Simulation summary

amorphous indium zinc oxide with an atomic In:Zn ratio of 1:1, In atom (neighbours O at 2.06, 2.11, 2.14, 2.26 and 2.38 Å; nearest metal In at 3.37 Å; 3.55 Å from the defect) at an O vacancy (charge +2; the missing O was bonded to 4 In; nearest metals In at 2.3 Å, In at 2.5 Å, In at 2.7 Å, In at 2.8 Å and Zn at 3.1 Å) / r2SCAN (remark: not checked against measurements; a learned potential made the glass; includes a lasting rearrangement of the glass; without the cell's charged background, about 0.2 eV higher per unit of positive charge; with the core hole its sign may differ) / In 1s BE shift (initial state only) vs. mean In BE of the defect-free film: 0.52 eV / ΔE$_B$(In 1s, initial state) with respect to the same site in the defect-free cell: 0.61 eV
amorphous indium gallium oxide with an atomic In:Ga ratio of 1:5, In atom (bonded to 6 O; 2.65 Å from the defect) at interstitial H (charge -1; as a hydroxyl; nearest metals Ga at 2.2 Å, Ga at 2.3 Å, In at 2.7 Å, Ga at 3.3 Å and Ga at 3.6 Å) / r2SCAN (remark: not checked against measurements; a learned potential made the glass; the structure isn't a minimum in HSE06; it may ionize in a larger cell; metals trap two of the electrons, and in HSE06 such forms are almost never as stable as charge +1; without the cell's charged background, about 0.2 eV higher per unit of positive charge; with the core hole its sign may differ) / In 1s BE shift (initial state only) vs. mean In BE of the defect-free film: -0.18 eV / ΔE$_B$(In 1s, initial state) with respect to the same site in the defect-free cell: -0.21 eV
amorphous indium gallium oxide with an atomic In:Ga ratio of 3:1, In atom (bonded to 5 O; 3.80 Å from the defect) at interstitial H (charge +1; as a hydroxyl; nearest metals In at 2.5 Å, In at 2.7 Å, In at 2.9 Å, In at 3.0 Å and In at 3.1 Å) / r2SCAN (remark: not checked against measurements; a learned potential made the glass; without the cell's charged background, about 0.2 eV higher per unit of positive charge; with the core hole its sign may differ) / In 1s BE shift (initial state only) vs. mean In BE of the defect-free film: 0.18 eV / ΔE$_B$(In 1s, initial state) with respect to the same site in the defect-free cell: 0.15 eV
amorphous In-Ga-Zn oxide (In:Ga:Zn = 3:2:1), In atom (bonded to 5 O; 2.68 Å from the defect) at interstitial H (charge -1; as H on metal; nearest metals In at 1.9 Å, In at 2.2 Å, In at 2.7 Å, In at 2.8 Å and Ga at 2.9 Å) / r2SCAN (remark: not checked against measurements; a learned potential made the glass; usually not the lowest form at this charge; without the cell's charged background, about 0.2 eV higher per unit of positive charge; with the core hole its sign may differ) / In 1s BE shift (initial state only) vs. mean In BE of the defect-free film: 0.62 eV / ΔE$_B$(In 1s, initial state) with respect to the same site in the defect-free cell: 0.21 eV
non-crystalline In–Ga–Zn oxide with [In]:[Ga]:[Zn] = 2:1:1, In atom (neighbours O at 2.07, 2.11, 2.11, 2.18 and 2.31 Å; nearest metal In at 3.27 Å; 2.18 Å from the defect) at an O vacancy (charge +2; the missing O was bonded to 3 In and 1 Zn; nearest metals In at 2.2 Å, In at 2.4 Å, In at 2.4 Å, Zn at 2.9 Å and Ga at 3.5 Å) / r2SCAN (remark: not checked against measurements; a learned potential made the glass; includes a lasting rearrangement of the glass; without the cell's charged background, about 0.2 eV higher per unit of positive charge; with the core hole its sign may differ) / In 1s BE shift (initial state only) vs. mean In BE of the defect-free film: 0.40 eV / ΔE$_B$(In 1s, initial state) with respect to the same site in the defect-free cell: 0.65 eV
non-crystalline In–Ga–Zn oxide with [In]:[Ga]:[Zn] = 3:1:1, In atom (bonded to 4 O and 1 H; to 5 O without the defect; 2.20 Å from the defect) at an O vacancy holding one H (charge -1; as H on metal; the missing O was bonded to 2 In and 2 Zn; nearest metals Zn at 1.7 Å, In at 2.2 Å, Zn at 2.3 Å, In at 2.6 Å and Zn at 3.7 Å) / r2SCAN (remark: not checked against measurements; a learned potential made the glass; it may ionize in a larger cell; metals trap two of the electrons, and in HSE06 such forms are almost never as stable as charge +1; without the cell's charged background, about 0.2 eV higher per unit of positive charge; with the core hole its sign may differ) / In 1s BE shift (initial state only) vs. mean In BE of the defect-free film: 0.19 eV / ΔE$_B$(In 1s, initial state) with respect to the same site in the defect-free cell: 0.03 eV
amorphous indium gallium oxide with an atomic In:Ga ratio of 2:1, In atom (bonded to 6 O; 3.92 Å from the defect) at an O vacancy (charge 0; the missing O was bonded to 2 In and 1 Ga; nearest metals Ga at 1.6 Å, In at 1.9 Å, In at 2.6 Å, Ga at 3.1 Å and In at 3.6 Å) / r2SCAN (remark: not checked against measurements; a learned potential made the glass; with the core hole its sign may differ) / In 1s BE shift (initial state only) vs. mean In BE of the defect-free film: -0.23 eV / ΔE$_B$(In 1s, initial state) with respect to the same site in the defect-free cell: 0.00 eV
amorphous indium zinc oxide with an atomic In:Zn ratio of 2:1, In atom (bonded to 5 O; 2.94 Å from the defect) at an O vacancy (charge +2; the missing O was bonded to 4 In; nearest metals In at 2.4 Å, In at 2.4 Å, In at 2.7 Å, In at 2.9 Å and Zn at 3.6 Å) / r2SCAN (remark: not checked against measurements; a learned potential made the glass; without the cell's charged background, about 0.2 eV higher per unit of positive charge; with the core hole its sign may differ) / In 1s BE shift (initial state only) vs. mean In BE of the defect-free film: 0.17 eV / ΔE$_B$(In 1s, initial state) with respect to the same site in the defect-free cell: 0.17 eV